DFT results

When CuNi2(PO4)2 [#2] is calculated with DFT-HSE06, the theoretical least direct gap is 4.02 eV.
We ran r²SCAN+rVV10 on CdMnAl4Se8 [#81] and found that its mean spins with what they induce (Mn) is 5 μB.